Calculated properties

Ga2AlAs3 in Imm2, neutral Al-on-Ga antisite, 30-atom cell by HSE06@PBE → calculated largest energy gap near the Fermi level 1.447 eV, calculated E_gap (HOMO-LUMO) 1.447 eV